Computed values

When Ge3N4 in P31c (ion: Cu, by: interstitial, directions: 1) is calculated with a search for hops corrected in HSE06 (with a learned potential, which alone relaxed some or all structures) (remark: here with no correction for the supercell's size), the E_m (Cu_i, lowest-barrier path, HSE06) is 3.68 eV.
When the iron thorium oxide FeThO3 in Pnma, #62 (ion: Cu, by: interstitial, directions: 1) is calculated with a search for hops corrected in HSE06 (with a learned potential, which alone relaxed some or all structures), the E_m (Cu_i, lowest-barrier path, HSE06) is 1.32 eV.
We ran a search for hops corrected in HSE06 (with a learned potential, which alone relaxed some or all structures) on Rh2O3(II)-type Cr2O3 (ion: Cu, by: interstitial, directions: 1) and found that its E_m (Cu_i, lowest-barrier path, HSE06) is 0.35 eV.
When Ge2Lu2O7 in C2/m, #12 is calculated with a search for hops corrected in HSE06 (with a learned potential, which alone relaxed some or all structures), the E_m (Cu_i, lowest-barrier path, HSE06) is 0.57 eV.